Simulation summary

crystal; symmetry; system; method; remark; result
RhPt8Al2(001) slab; C2/m, no. 12; 11.8 Å slab; TM; -; electronic DOS in a window of about ±0.2 eV centered on the Fermi energy 0.847 states/eV per atom
Li3LuBr6; C2, no. 5; neutral vacancy on the Br sublattice (site 2 of 3), 30-atom supercell; mBEEF; -; "total magnetization of the cell 1 Bohr magnetons; maximum spin magnetic moment on a single atom 0.205 Bohr magnetons"
Y2RhSi2; P4/mbm, no. 127; -; PET-MAD-S 1.6 (machine-learned potential); without LO-TO splitting; ω_max(Γ) 400 1/cm
Ag2HgSnS2Se2; Fmm2, no. 42; Sn-site Bi, 1 of 4 replaced; r2SCAN; -; "lattice parameter a 8.275 Å; cell parameter along the b axis 8.491 Å; c 12.17 Å; average distance from the dopant site to its 4 nearest neighbors 2.682 Å; relative variation of the volume per atom 1.244 %"
BaSr2Zn4; Immm; (100) surface, 8.8 Å film; r2SCAN; -; surface energy per unit area 0.58 J/m²
ordered MgS0.25Se0.75; Pmn2_1, no. 31; -; r2SCAN; -; "calculated widest band gap in the vicinity of the Fermi level 3.515 eV; calculated HOMO-LUMO energy gap ΔEHL 3.515 eV"
CePdSb; P63/mmc; (11-20) surface, 9.1 Å film; r2SCAN; -; vacuum work function 3.70 eV
wurtz-stannite Cu2ZnSiS4; -; Zn-site Ta, 1 of 4 replaced; LDA; -; "total magnetization of the cell 0.937 Bohr magnetons; maximum spin magnetic moment on a single atom 0.509 Bohr magnetons"